First-principles data

| Crystal | Case | Functional | Remark | Result |
|---|---|---|---|---|
| O vacancy in the vicinity of the a-In3GaZn2O8/a-Al2O3 interface | 0.6 Å into the amorphous In3GaZn2O8 from interface 2, total charge 0, reaction: the O vacancy + H2 → 2 H on its cations | r²SCAN | one path at one site in one model; more than one step, with one saddle converged; a lower spin state wasn't relaxed; not checked against measurements | apparent reaction barrier measured from the isolated neutral site and gaseous H2 0.98 eV |
| O vacancy in the vicinity of the a-InGa3Zn2O8/a-Al2O3 interface | 0.7 Å into the amorphous Al2O3 from interface 1, total charge 0, reaction: the O vacancy + H2 → 2 H on its cations | HSE06 | one path at one site in one model; not checked against measurements | apparent reaction barrier measured from the isolated neutral site and gaseous H2 1.44 eV; FS energy referenced to the separated reactants, neutral site and gas-phase H2 -0.69 eV |
| Al2O3/Ge(001) interface with a nearby oxygen vacancy | 0.4 Å into the amorphous Al2O3 from interface 1, the upper (001) face of Ge against Al2O3, total charge 0, reaction: among the atoms of the O vacancy + H2, a step that breaks Ge-H, Ge-H and Al-O and forms Ge-H, Ge-H, Ge-O, O-Al, Al-O and Al-H | r²SCAN | one path at one site in one model; a more direct path may be much lower; not checked against measurements | apparent reaction barrier measured from the isolated neutral site and gaseous H2 1.68 eV |
| a regular Hf-O bond near the interface of amorphous HfO2 on amorphous In2O3 | 1.5 Å into the amorphous HfO2 from interface 2, total charge 0, reaction: among the atoms of Hf-O + H2, a step that breaks In-O, In-O, In-O, In-O, In-O, O-Hf and H-H and forms In-O, In-O, In-O, In-O, In-O, In-O, In-O, O-H and O-H | r²SCAN | one path at one site in one model; a more direct path may be much lower; an end point may not be fully relaxed; may include a change elsewhere in the stack; more than one step, with one saddle converged; not checked against measurements | apparent reaction barrier measured from the isolated neutral site and gaseous H2 1.60 eV |
| normal Si-Si bond near the interface between Si(001) and SiO2 | 0.2 Å into the amorphous SiO2 from interface 2, total charge 0, reaction: Si-Si + H2 → Si-H + H-Si | RPBE | one path at one site in one model; a route with other bond changes is lower; not checked against measurements | apparent reaction barrier measured from the isolated neutral site and gaseous H2 2.97 eV |
| O-vacancy defect near the interface of an amorphous SiO2 film on amorphous InGaZnO4 (model #2) | 6.4 Å into the amorphous InGaZnO4 from interface 2, total charge 0, reaction: the O vacancy + H2 → 2 H on its cations | RPBE | one path at one site in one model; not checked against measurements | apparent reaction barrier measured from the isolated neutral site and gaseous H2 2.20 eV; FS energy referenced to the separated reactants, neutral site and gas-phase H2 1.12 eV |
| regular Si-O bond near the interface of SiO2 on the polar faces of 4H-SiC | 0.1 Å into the amorphous SiO2 from interface 1, the Si face, (0001), of 4H-SiC against SiO2, total charge 0, reaction: Si-O + H2 → Si-H + H-O | r²SCAN+rVV10 | one path at one site in one model; not checked against measurements | apparent reaction barrier measured from the isolated neutral site and gaseous H2 2.40 eV; FS energy referenced to the separated reactants, neutral site and gas-phase H2 1.62 eV |
| regular Hf-O bond near the a-HfO2/a-InGaZn4O7 interface | 0.9 Å into the amorphous HfO2 from interface 1, total charge 0, reaction: Hf-O + H2 → Hf-H + H-O | r²SCAN | one path at one site in one model; not checked against measurements | apparent reaction barrier measured from the isolated neutral site and gaseous H2 1.27 eV; FS energy referenced to the separated reactants, neutral site and gas-phase H2 0.46 eV |
| regular Al-Sn bond near the interface of amorphous Al2O3 on SnO(001) | 0.7 Å into the SnO from interface 1, total charge 0, reaction: Al-Sn + H2 → Al-H + H-Sn | RPBE | one path at one site in one model; not checked against measurements | apparent reaction barrier measured from the isolated neutral site and gaseous H2 3.11 eV; FS energy referenced to the separated reactants, neutral site and gas-phase H2 3.03 eV |